Compound & Symmetry & Case & Theory & Remark & Spin-up minus spin-down electron count in the atom's Voronoi cell [electrons] \\
\hline
HfO2 & Pca21 & Si on Hf's site next to interstitial H, charge 0, spin 1/2, about C1 symmetry, nucleus: Hf with 7 O at 2.09 to 2.28 Å, 3.29 Å from the atom with the most spin & DD-PBE0 on HSE06 geometries & this charge is never the stable one; the electron may be partly the host's own & 0.004 \\